[PBEsol ΔSCF on r2SCAN+rVV10 geometries] α-cristobalite SiO2(101) surface with 4.9 single silanol groups per nm², C atom (in C4H12NO3Si; bonded to 3 H and Si) of the adsorbed product of the step O-SiMe2(NMe2)* + O3 → O-SiMe(NMe2)(CH2-OOOH)* (earlier: SiMe2(NMe2)2 binds at O-H and loses NMe2 as HNMe2), coverage 0.61 per nm² (remark: its lab check passed, but had no case like this; the product may have lower forms): C 1s core-electron binding energy (CEBE) from the adsorbate-free substrate's vacuum level on a scale anchored to one measured line = 290.15 eV
[PBEsol ΔSCF on r2SCAN+rVV10 geometries] hydroxyl-terminated α-Al2O3(0001) at a bridging OH coverage of 15.3 nm⁻², C atom (in CH3AlCl; bonded to 3 H and Al) of the adsorbed product of the step O-H* + AlMe2Cl → O-AlMeCl* + CH4, coverage 0.73 per nm² (remark: its lab check passed, but had no case like this; the product may have lower forms): C 1s core-electron binding energy (CEBE) from the adsorbate-free substrate's vacuum level on a scale anchored to one measured line = 287.34 eV
[r2SCAN ΔSCF on r2SCAN+rVV10 geometries] (2×1)-reconstructed Si(100) surface with one Si–OH and one Si–H per dimer, all Si–OH on the same side of the row, C atom (in a molecule with no bond to the surface; bonded to H and 2 O) of intact adsorbed HCOOH, coverage 0.85 per nm² (remark: at best metastable, as a reacted form is lower; less sure, as electrons probably drifted into a level that the hole pulls down; a charge-transfer final state, so the main line may lie higher): C 1s core-electron binding energy (CEBE) from the adsorbate-free substrate's vacuum level on a scale anchored to one measured line = 292.78 eV
[HSE06 ΔSCF on r2SCAN+rVV10 geometries] amorphous HfO2 surface at a coverage of 6.7 OH per nm², C atom (bonded to 2 H, O and C) of intact adsorbed EtOH, coverage 0.84 per nm² (remark: its lab check passed, but had no case like this; one small patch, and a learned potential made the glass): C 1s core-electron binding energy (CEBE) from the adsorbate-free substrate's vacuum level on a scale anchored to one measured line = 291.48 eV
[r2SCAN ΔSCF on r2SCAN+rVV10 geometries] (0001) surface of ruthenium with every fcc hollow occupied by one hydrogen atom, C atom (bonded to H and 2 N; C-N 1.33 to 1.35 Å) of intact adsorbed 1,2,4-triazole, coverage 0.99 per nm² (remark: its lab check passed, but had no case like this): C 1s core-electron binding energy (CEBE) from EF on a scale anchored to one measured line = 285.95 eV
[RPBE ΔSCF on r2SCAN+rVV10 geometries] Mo(110) (clean surface), C atom (in C2H5Zn; bonded to 2 H, C and Zn) of the adsorbed product of the step ZnEt2 → ZnEt* + Et*, coverage 0.89 per nm² (remark: its lab check passed, but had no case like this; the product may have lower forms; a charge-transfer final state, so the main line may lie higher): C 1s core-electron binding energy (CEBE) from EF on a scale anchored to one measured line = 283.26 eV
[RPBE ΔSCF on r2SCAN+rVV10 geometries] bare, unpassivated (110) RuAl, C atom (bonded to O and Mo; one of 3 alike) of intact adsorbed Mo(CO)6, coverage 1.00 per nm² (remark: its lab check passed, but had no case like this; at best metastable, as a reacted form is lower): C 1s core-electron binding energy (CEBE) from EF on a scale anchored to one measured line = 285.74 eV
[RPBE ΔSCF on r2SCAN+rVV10 geometries] Si-terminated bare CoSi2(111) surface (outermost trilayer Si-Co-Si), C atom (bonded to 3 H, and to Si of the surface) of intact adsorbed CH3, coverage 0.91 per nm² (remark: its lab check passed, but had no case like this): C 1s core-electron binding energy (CEBE) from EF on a scale anchored to one measured line = 283.27 eV